Calculated properties

compound; symmetry; method; result
triclinic Mn12O7F17; P1; r²SCAN+U; electron effective mass 5.20 m_e
rhombohedral InIrSe3; R-3; r²SCAN+rVV10; "electron mass (in the ab plane) 0.16 m_e; electron mass (along c) 0.17 m_e"
monoclinic C10H4Cl6N2; C2/c; r²SCAN+rVV10; calculated least direct gap 3.04 eV
triclinic C11H17Br2InN4OS; P-1; hybrid DFT (HSE06); "calculated least direct gap 2.77 eV; calculated band gap with spin-orbit coupling 2.68 eV"
rhombohedral SrMg3; R-3m; DFT (r2SCAN); "shear modulus 18.2 GPa; Young's modulus 45.2 GPa; Poisson ratio 0.24; density 2.25 g/cm³; hydrostatic bulk modulus 29.2 GPa; universal anisotropy index 0.13"
tetragonal thulium nickel borocarbide; I4/mmm; DFT (r2SCAN); "shear modulus 83.5 GPa; Young's modulus 220 GPa; Poisson ratio 0.32; density 8.44 g/cm³; hydrostatic bulk modulus 202 GPa; universal anisotropy index 0.58"
hexagonal YMg4Ag; P-62m; DFT (r2SCAN); "reflectance (450 nm) 60 %; reflectance (550 nm) 66 %; reflectance (633 nm) 66 %; reflectance (650 nm) 66 %"
monoclinic Na2LiBO3; C2; DFT (r2SCAN); volume 11 Å³/atom
Y3IrPt2In2Sn; Amm2; DFT (r2SCAN); "absorption of a small sphere in water (400 to 700 nm) 13 μm²/μm³; absorption of a small sphere in water (700 to 1350 nm) 8.1 μm²/μm³"
tetragonal Pd8Sn; I4/mmm; DFT (r2SCAN); bulk modulus 178 GPa
monoclinic SrAlSbO5; C2/c; DFT (r2SCAN); "quadrupole coupling size (Al) 2.86 MHz; highest NQR line (Al) 0.813 MHz; field gradient Vzz (Sb) 3.35 ×10²¹ V/m²; field gradient's asymmetry (Sb) 0.49; quadrupole coupling size (Sb) 43.9 MHz; highest NQR line (Sb) 12.6 MHz"
Ca2PbTeO6; R3; DFT (r2SCAN); "electron mass (in the ab plane) 0.93 m_e; electron mass (along c) 0.90 m_e"
tetragonal Ti5Ni3; I4/mcm; DFT (r2SCAN); "interband ε2 (0.5 eV) 114; interband ε2 (0.75 eV) 65; interband ε2 (1 eV) 55; interband ε2 (1.25 eV) 38; interband ε2 (1.5 eV) 24; interband ε2 (2 eV) 22"
Zr2CoPt; Pmc21; DFT (r2SCAN); "states at Fermi level with spin-orbit coupling 0.81 per eV per atom; cohesive energy with spin-orbit coupling 5.93 eV/atom"
RbGe2Cl5; Cmcm; hybrid DFT (HSE06); calculated band gap 2.9 eV
trigonal CsNaWF6; P-31c; r²SCAN+U; "quadrupole coupling size (Na) 1.03 MHz; highest NQR line (Na) 0.515 MHz; field gradient Vzz (W) 38.2 ×10²¹ V/m²; field gradient's asymmetry (W) 0.00; field gradient Vzz (F) 7.92 ×10²¹ V/m²; field gradient's asymmetry (F) 0.47"
monoclinic Na2Mg2(C2O4)3·2H2O; P21/c; r²SCAN+rVV10; bulk modulus 34 GPa
orthorhombic CaAgSn3; Cmmm; DFT (r2SCAN); "width of hyperbolic range 0.00 eV; mean interband ε2 from 800 to 2500 nm 37"
Ba5Fe4S11; Pmn21; r²SCAN+rVV10; "elastic constant (C11) 68.2 GPa; elastic constant (C12) 36.8 GPa; elastic constant (C13) 26.4 GPa; elastic constant (C22) 46.2 GPa; elastic constant (C23) 28.1 GPa; elastic constant (C33) 87.0 GPa"
cubic Dy4Ir7Ge6; Im-3m; DFT (r2SCAN); bulk modulus 174 GPa
Nb5Au4Si4; I4/m; DFT (r2SCAN); mean interband ε2 from 800 to 2500 nm 37
orthorhombic Cr2FeNi; Pmmm; DFT (r2SCAN); "plasma frequency 3.82 eV; rms Fermi velocity 3.42 ×10⁵ m/s; resistivity times mean free path 12.8 ×10⁻¹⁶ Ω m²; lowest plasma frequency 3.43 eV; highest plasma frequency 4.34 eV; resistivity times mean free path along best axis 9.43 ×10⁻¹⁶ Ω m²"
La2Cu3AgAs4; P-4m2; DFT (r2SCAN); formation energy -0.7 eV/atom
monoclinic Rb2VSeS2; C2/m; r²SCAN+rVV10; "electron density of states mass 2.7 m_e; effective density of conduction states at 300 K 1.1e+20 per cm³; distance to the next conduction band 0.48 eV; hole mass 4.2 m_e; hole density of states mass 8.2 m_e; effective density of valence states at 300 K 5.9e+20 per cm³"
rhombohedral KCoAsO4; R-3; r²SCAN+U; electron effective mass 0.47 m_e
monoclinic hafnium(IV) iodide; C2/c; r²SCAN+rVV10; calculated band gap 2.3 eV
Zr2CoRu; P4/mmm; DFT (r2SCAN); "interband ε2 (3 eV) 21; interband ε2 (5 eV) 13"
triclinic Ac2BiIrO8; P-1; hybrid DFT (HSE06); "sizes of the largest moments within atomic spheres (Ir) 0.88 μB; sizes of the largest moments within atomic spheres (O) 0.22 μB"
triclinic C15H17NO4; P-1; r²SCAN+rVV10; electron effective mass 6.70 m_e
monoclinic C16H16ClNO3; P21; r²SCAN + SOC; "valence spin splitting 0.00 meV; conduction spin splitting 0.00 meV"
parafransoletite (Ca3Be2(HPO4)2(PO4)2·4H2O); -; r²SCAN shifted to the HSE06 gap; "onset of direct absorption at 1 per μm 8.35 eV; calculated onset above band gap 1.03 eV; onset of direct absorption at 10 per μm 8.95 eV; direct absorption at 589 nm 0.00 per μm; efficiency of an ideal solar cell 0.5 μm thick by direct absorption 0.0 %"
orthorhombic Sr2Ga2Sn3; Cmcm; DFT (r2SCAN); "states at the Fermi level per eV per atom of its element (Sr 4d) 0.32; states at the Fermi level per eV per atom of its element (Ga 4s) 0.16; states at the Fermi level per eV per atom of its element (Ga 4p) 0.32; states at the Fermi level per eV per atom of its element (Sn 5s) 0.075; states at the Fermi level per eV per atom of its element (Sn 5p) 0.36"